First-principles data

compound & space group & theory & calculated band gap Eg [eV] & observed \\
\hline
ZrMo2N4 & Pnnm & DFT-r2SCAN & 0.00 & - \\
Cs2CaZnCl6 & Fm-3m & DD-RSH-CAM with spin-orbit coupling & 7.65 & - \\
silicon diselenide (SiSe2) & I-43m, no. 217 & DFT-HSE06 & 3.63 & SiSe2 (phase not stated): band gap = 2.4 eV \\
FeGaAlSe4 & P222, no. 16 & DFT-r2SCAN & 0.83 & - \\